## monoclinic Cd₃ZnSe₃Te (Cm), (010) slab, 6.4 Å film
HSE06 results
theoretical E_g^dir: 2.605 eV

## tetragonal VPd (P4/nmm)
optB86b-vdW results
DOS within ~0.2 eV of E_F: 1.039 states/eV per atom